Calculated properties

Crystal, System, Method, Remark, "Binding energy of occupied level 18 (counted from the highest, with levels of like energy grouped) [eV]", "Binding energy of occupied level 19 (counted from the highest, with levels of like energy grouped) [eV]", "Binding energy of occupied level 20 (counted from the highest, with levels of like energy grouped) [eV]", "Binding energy of occupied level 21 (counted from the highest, with levels of like energy grouped) [eV]", "Binding energy of occupied level 22 (counted from the highest, with levels of like energy grouped) [eV]"
gaseous AsH(OiPr)2, name: diisopropoxyarsine, G0W0@ωB97X-D3(BJ)//ωB97X-D3(BJ), not checked against measurements, 20.4, 22.5, 24.6, 30.3, 31.0